Computed values

SnCd3Se4 in I4/mmm, on the lattice of SnGe3Se4
functional: r2SCAN meta-GGA
average nearest-neighbour interatomic distance: 2.836 Å
mean distance d_avg of the 6 nearest atoms from the Cd site: 2.857 Å

CrCoPt2 in P4/mmm, +4.5% biaxial strain in the (001) plane, other dimensions held
functional: DFT (PBEsol)
remark: doubtful
average nearest-neighbour interatomic distance: 2.703 Å
min. Pt–1NN distance: 2.703 Å
maximum distance from Pt to its first-shell neighbors: 2.800 Å

NaCdCl3 in No. 148, lattice parameters set to NaCdBr3 values
functional: DFT (PBEsol)
average nearest-neighbour interatomic distance: 2.731 Å
mean distance d_avg of the 4 nearest atoms from the Cl site: 2.874 Å

CTi2 in No. 164, lattice parameters set to CV2 values
functional: r2SCAN meta-GGA
average nearest-neighbour interatomic distance: 2.025 Å
mean distance d_avg of the 3 nearest atoms from the Ti site: 2.025 Å

TlYbSe2 in No. 194, lattice parameters set to CsYbSe2 values
functional: HSE06 hybrid DFT
average nearest-neighbour interatomic distance: 3.039 Å
mean distance d_avg of the 6 nearest atoms from the Tl site: 3.530 Å

Sr2FePtO6 in R-3, on the lattice of Ca2FePtO6
functional: r2SCAN meta-GGA
average nearest-neighbour interatomic distance: 2.029 Å
mean distance d_avg of the 3 nearest atoms from the Sr site: 2.491 Å

Cu3Ag2Zn in No. 65, lattice parameters set to Au3Ag2Zn values
functional: r2SCAN meta-GGA
average nearest-neighbour interatomic distance: 2.774 Å
mean distance d_avg of the 12 nearest atoms from the Cu site: 2.884 Å

germanium diselenide (GeSe2) in No. 122, lattice parameters set to GeS2 values
functional: DFT (PBEsol)
average nearest-neighbour interatomic distance: 2.352 Å
mean distance d_avg of the 2 nearest atoms from the Se site: 2.352 Å

PbGe2Si5 in Pmm2, +2.4% uniaxial strain along [001], other dimensions held
functional: r2SCAN meta-GGA
average nearest-neighbour interatomic distance: 2.447 Å
maximum distance from Pb to its first-shell neighbors: 2.631 Å

V9O17 in P-1, +1.5% biaxial strain in the (001) plane, other dimensions held
functional: r2SCAN meta-GGA
remark: doubtful: the cells may differ in a second way, such as a distortion that only some of them made, so their differences needn't come from the stated change
average nearest-neighbour interatomic distance: 1.858 Å
min. O–1NN distance: 1.732 Å
maximum distance from O to its first-shell neighbors: 2.148 Å

BiFeO3 in P4mm, +2.4% uniaxial strain along [110], other dimensions held
functional: r²SCAN+rVV10
average nearest-neighbour interatomic distance: 1.991 Å
min. Fe–1NN distance: 1.831 Å
maximum distance from Fe to its first-shell neighbors: 1.989 Å

Rb3SeO4F in No. 140, lattice parameters set to K3SeO4F values
functional: HSE06 hybrid DFT
average nearest-neighbour interatomic distance: 2.131 Å
mean distance between the Rb site and its first-shell neighbors: 2.895 Å

NbMoTe4 in No. 38, ε = +1.6% along [100], all other strain components zero
functional: r²SCAN+rVV10
average nearest-neighbour interatomic distance: 2.745 Å
min. Nb–1NN distance: 2.790 Å
maximum distance from Nb to its first-shell neighbors: 2.798 Å

Sm4SnPTe2 in No. 10, lattice parameters set to La4SnPTe2 values
functional: DFT (PBEsol)
average nearest-neighbour interatomic distance: 3.082 Å
mean distance d_avg of the 6 nearest atoms from the Sm site: 3.166 Å

L12 AuCu3 in No. 221, strained +1.2% in shear between [001] and [110]
functional: r2SCAN meta-GGA
average nearest-neighbour interatomic distance: 2.631 Å
min. Cu–1NN distance: 2.631 Å
maximum distance from Cu to its first-shell neighbors: 2.653 Å

SrMgSi4 in No. 191
functional: r2SCAN meta-GGA
remark: doubtful: two programs disagree under PBEsol
average nearest-neighbour interatomic distance: 2.659 Å
mean distance between the Si site and its first-shell neighbors: 2.644 Å